Computed values

HISS run on O vacancy near the interface of SiO2 on Si(001) under 1.5% biaxial tension, 2.7 Å from interface 1 in a-SiO₂, coordinated by 2 Si (remark: one site in one model; one charge is only metastable; not converged with the cell's size; the same calculation in HSE06 missed its lab check) finished: energy of the +2/+1 charge transition level above the valence-band maximum of silicon = -0.06 eV, energy of the +2/0 charge transition level above the valence-band maximum of silicon = -1.54 eV